Computed values

Si–N bond cleavage in Si(CH$_{3}$)$_{3}$-NHSiH$_{3}$ (SiCN cluster model) by HF with HCl in aqueous solution, extra explicit H2O: 3, etchant: 1 mol/L, preassociated, pathway: direct, no adduct by ωB97M-V/SMD//B3LYP-D4 (remark: this method missed its lab check) → electronic energy of the reactant complex relative to the separated reactants -80.9 kJ/mol, electronic energy of the transition state relative to the separated reactants (Si-F forms, Si-N breaks and 2 H transfers) -50.2 kJ/mol, electronic energy of the product complex relative to the separated reactants -132.0 kJ/mol